IrO2/o-Hf0.5Zr0.5O2/IrO2 stack in short circuit ((001)-oriented Pca2_1 film, O-terminated (100) electrodes), 8 cation planes thick, ordered alloy, rutile IrO2 strained to fit the film, abrupt single-domain model, polarization counted from cubic fluorite, with 1/2 O added and 1/2 H added for each outermost cation at its top interface, polarized away from the top interface, planes counted from the interface that the polarization points away from by r²SCAN+rVV10 (remark: not checked against measurements) → mean cation Bader charge in cation plane 7 2.66 e, mean cation Bader charge in cation plane 8 2.63 e
Mo(110)/w-Al0.67Sc0.33N(0001)/Mo(110) capacitor in short circuit, 8 cation planes thick, ordered alloy with zigzag chains of the rarer cation, bcc Mo strained to fit the film, abrupt single-domain model, with 1/3 N removed for each outermost cation at its top interface, polarized away from the top interface, planes counted from the interface that the polarization points away from by r²SCAN+rVV10 (remark: not checked against measurements) → mean cation Bader charge in cation plane 7 2.22 e, mean cation Bader charge in cation plane 8 2.03 e
Ir(111)/w-Al0.67Sc0.33N(0001)/Ir(111) capacitor in short circuit, 8 cation planes thick, ordered alloy with zigzag chains of the rarer cation, fcc Ir strained to fit the film, abrupt single-domain model, polarized from bottom to top, with one N vacancy in the outermost layer at the bottom interface, one per 55 Å², neutral cell, planes counted from the interface that the polarization points away from by r²SCAN+rVV10 (remark: not checked against measurements) → mean cation Bader charge in cation plane 7 2.22 e, mean cation Bader charge in cation plane 8 2.17 e
shorted capacitor with a tetragonal BaTiO3 (001) ferroelectric layer (P4mm) on SrRuO3(001) with SrO termination and under Au(001), 17 cation planes thick, ending in TiO2, cubic perovskite SrRuO3 and fcc Au strained to fit the film, abrupt single-domain model, polarized away from the top interface, reached by spontaneous reversal from the opposite polarity, planes counted from the interface that the polarization points away from by r²SCAN+rVV10 (remark: not checked against measurements) → mean cation Bader charge in cation plane 7 2.30 e, mean cation Bader charge in cation plane 8 1.56 e, mean cation Bader charge in cation plane 9 2.30 e, mean cation Bader charge in cation plane 10 1.56 e, mean cation Bader charge in cation plane 11 2.30 e, mean cation Bader charge in cation plane 12 1.56 e
a shorted capacitor of wurtzite AlN (0001) between TiC(110) electrodes, 8 cation planes thick, rock-salt TiC strained to fit the film, single domain, planes counted from the interface that the polarization points away from by r²SCAN+rVV10 (remark: not checked against measurements; an electrode reconstructed; an interface reacted) → mean cation Bader charge in cation plane 7 2.39 e, mean cation Bader charge in cation plane 8 2.25 e
MFM capacitor at V = 0 (film: Pca21 Hf0.5Zr0.5O2 (001), both electrodes: Mo (110)), 8 cation planes thick, ordered alloy, bcc Mo strained to fit the film, abrupt single-domain model, polarization counted from cubic fluorite, with W in place of the metal of the electrode's first plane at its top interface, polarized away from the top interface, planes counted from the interface that the polarization points away from by r²SCAN+rVV10 (remark: not checked against measurements) → mean cation Bader charge in cation plane 7 2.66 e, mean cation Bader charge in cation plane 8 2.27 e
TiN/o-Hf0.5Zr0.5O2/TiN stack in short circuit ((001)-oriented Pca2_1 film, Ti-terminated (111) electrodes), 8 cation planes thick, ordered alloy, rock-salt TiN strained to fit the film, abrupt single-domain model, polarization counted from cubic fluorite, with 1/2 O added and 1/2 H added for each outermost cation at its top interface, polarized away from the top interface, planes counted from the interface that the polarization points away from by r²SCAN+rVV10 (remark: not checked against measurements; the film became distorted at an interface) → mean cation Bader charge in cation plane 7 2.53 e, mean cation Bader charge in cation plane 8 1.95 e
short-circuited Re(0001)/wurtzite ZnO(0001)/Re(0001) capacitor, 8 cation planes thick, hcp Re strained to fit the film, single domain, planes counted from the interface that the polarization points away from by r²SCAN+rVV10 (remark: not checked against measurements; an interface reacted) → mean cation Bader charge in cation plane 7 1.26 e, mean cation Bader charge in cation plane 8 1.01 e
a shorted capacitor of polar (Pca21) ZrO2 (001) between W(110) electrodes, 8 cation planes thick, bcc W strained to fit the film, abrupt single-domain model, polarization counted from cubic fluorite, with 1/2 N added for each outermost cation at its top interface, polarized away from the top interface, planes counted from the interface that the polarization points away from by r²SCAN+rVV10 (remark: not checked against measurements) → mean cation Bader charge in cation plane 7 2.67 e, mean cation Bader charge in cation plane 8 2.28 e
a shorted capacitor of wurtzite ZnO (0001) between Mo-ended MoN(0001) electrodes, 8 cation planes thick, NiAs-type MoN strained to fit the film, single domain, planes counted from the interface that the polarization points away from by r²SCAN+rVV10 (remark: not checked against measurements; an interface reacted) → mean cation Bader charge in cation plane 7 1.25 e, mean cation Bader charge in cation plane 8 0.60 e
MFM capacitor at V = 0 (film: Pca21 HfO2 (001), both electrodes: W (110)), 8 cation planes thick, bcc W strained to fit the film, abrupt single-domain model, polarization counted from cubic fluorite, with 1 O added for each outermost cation at its top interface, polarized toward the top interface, planes counted from the interface that the polarization points away from by r²SCAN+rVV10 (remark: not checked against measurements) → mean cation Bader charge in cation plane 7 2.65 e, mean cation Bader charge in cation plane 8 2.57 e
short-circuited Ru(0001)/wurtzite AlN(0001)/Ru(0001) capacitor, 8 cation planes thick, hcp Ru strained to fit the film, abrupt single-domain model, with 1/3 N added for each outermost cation at its top interface, polarized away from the top interface, planes counted from the interface that the polarization points away from by r²SCAN+rVV10 (remark: not checked against measurements) → mean cation Bader charge in cation plane 7 2.40 e, mean cation Bader charge in cation plane 8 2.28 e